crystal & space group & case & theory & result \\
\hline
MgZnO2 & Cmmm & +0.8% biaxial strain in the (001) plane & rigid-ion Morse (force field) & energy relative to the unstrained cell 0.486 meV/atom; mean in-plane stress, positive in tension 0.814 GPa \\
GeO4Zr & No. 31 & - & MACE-MPA-0+D3(BJ) (machine-learned potential) & lowest optical phonon at the zone centre (negative if imaginary) 97.03 cm⁻¹ \\